First-principles data

Ga7PAs2Sb4 (Imm2), neutral Sb antisite on the As site (site 1 of 2), 28 atoms per supercell, pure elements as reference by MS-B86bl (remark: doubtful: it includes the strain energy of another functional's geometry) -> formation energy 0.52 eV
MgGa2SnN4 (I-42m), In-on-Sn substitution, substituted fraction x = 1/4 by DFT-HSE06 -> theoretical gap between filled and empty levels 0.000 eV, largest spin moment on one atom 0.181 μB